Crystal  Space group  System  Method  Result
Ba2ZnGe  #160  -  GGA-PBEsol  frequency of the lowest Γ-point optical mode (negative values denote imaginary frequencies) 53.03 1/cm
Cu2Al3  P-3m1  -  vdW-DF-cx  frequency of the lowest Γ-point optical mode (negative values denote imaginary frequencies) 132.8 1/cm
Ag2SiS3  Cmc21  -  r2SCAN meta-GGA  frequency of the lowest Γ-point optical mode (negative values denote imaginary frequencies) 24.24 1/cm
WPt2  #71  +1% biaxial strain in the (001) plane  HSE06 hybrid DFT  frequency of the lowest Γ-point optical mode (negative values denote imaginary frequencies) 109.3 1/cm
Sc2GeS  #166  -  PET-OMat-S (machine-learned potential)  frequency of the lowest Γ-point optical mode (negative values denote imaginary frequencies) 175.6 1/cm
BaPBiO6  P312  -  r2SCAN meta-GGA  frequency of the lowest Γ-point optical mode (negative values denote imaginary frequencies) 93.24 1/cm; ⟨ε_∞⟩ 3.950; mean long-wavelength refractive index 1.987; birefringence n_∥ − n_⊥ relative to the optic axis -0.344
Zn5Ga2S8  #119  -  r2SCAN meta-GGA  frequency of the lowest Γ-point optical mode (negative values denote imaginary frequencies) 65.44 1/cm; lattice thermal conductivity (κ_xx + κ_yy + κ_zz)/3 at room temperature 13.25 W/(m·K); 300 K lattice thermal conductivity (LTC) transverse to the c axis 12.81 W/(m·K); κ_ph ∥ c at room temperature 14.12 W/(m·K); average κ_L at room temperature (isotopically pure) 13.67 W/(m·K)
ordered Sn0.5Ge0.125Si0.375  #160  -  SevenNet-l3i5 (machine-learned potential)  frequency of the lowest Γ-point optical mode (negative values denote imaginary frequencies) 25.21 1/cm
La2AsS  P4/mmm  -  HISS  frequency of the lowest Γ-point optical mode (negative values denote imaginary frequencies) 87.06 1/cm
Ca6HfO8  #225  -  r2SCAN meta-GGA  frequency of the lowest Γ-point optical mode (negative values denote imaginary frequencies) 121.5 1/cm; lattice thermal conductivity (κ_xx + κ_yy + κ_zz)/3 at room temperature 7.820 W/(m·K); average κ_L at room temperature (isotopically pure) 7.885 W/(m·K)
La3YO  #221  -  r2SCAN meta-GGA  frequency of the lowest Γ-point optical mode (negative values denote imaginary frequencies) 87.72 1/cm
LaTi3  #187  -  SevenNet-l3i5 (machine-learned potential)  frequency of the lowest Γ-point optical mode (negative values denote imaginary frequencies) 26.46 1/cm
Zr6NiIn2  P-62m  -  HSE06 hybrid DFT  frequency of the lowest Γ-point optical mode (negative values denote imaginary frequencies) 77.99 1/cm
L12 VPt3  -  +1% uniaxial strain along [111]  GGA-PBEsol  frequency of the lowest Γ-point optical mode (negative values denote imaginary frequencies) 109.8 1/cm
CdBe4S2Se3  #44  -1.5% uniaxial strain along [010]  r2SCAN meta-GGA  frequency of the lowest Γ-point optical mode (negative values denote imaginary frequencies) 49.17 1/cm; ⟨ε_∞⟩ 5.643; mean long-wavelength refractive index 2.376
half-Heusler MgCuSb  #216  on the lattice of MgRhSb  DFT-LDA  frequency of the lowest Γ-point optical mode (negative values denote imaginary frequencies) 165.8 1/cm